Simulation summary

When a neutral vacant O site in Ti$_5$Si$_3$O [P6$_3$/mcm, hexagonal] (relative to the pure elements, supercell of 36 atoms) is calculated with r2SCAN+rVV10, the E$_f$ is 5.12 eV.

We ran DFT-PBEsol on Nb on the Ti site (14-fold site) in intermetallic Ti$_3$Co$_4$Zn [R$\bar{3}$m, rhombohedral] (substituted fraction x = 1/12) and found that its substitution energy is 0.84 eV.